Simulation summary

Within r2SCAN, the yttrium zirconium oxide Y$_2$Zr$_8$O$_{19}$ (P$\bar{4}$m2, No. 115) is found to have a valence-band separation E$_{v1}$ − E$_{v2}$ of 0.54 eV.
NiPtCuAl (F-43m) was studied in r2SCAN, where its formation energy equals -0.55 eV/atom.
CaEuH$_2$I$_2$ (P4mm, No. 99) was studied in r2SCAN+rVV10 shifted to the HSE06 gap, where its computed absorption onset energy minus bandgap equals 0.22 eV, its photon energy hν at the 10 per micron onset of direct absorption equals 3.02 eV, its direct absorption coefficient at 589 nm equals 0.00 per μm and its ideal PCE at 0.5 μm absorber thickness (direct transitions only) equals 6.4 %.
Within r2SCAN, the Ir-Pd-Al compound Ir$_2$PdAl$_8$ (Immm, No. 71) is found to have an imaginary part of the interband dielectric function at 0.5 eV of 33, an imaginary part of the interband dielectric function at 0.75 eV of 27, an imaginary part of the interband dielectric function at 1 eV of 23, an imaginary part of the interband dielectric function at 1.25 eV of 28, an imaginary part of the interband dielectric function at 1.5 eV of 27 and an imaginary part of the interband dielectric function at 2 eV of 23.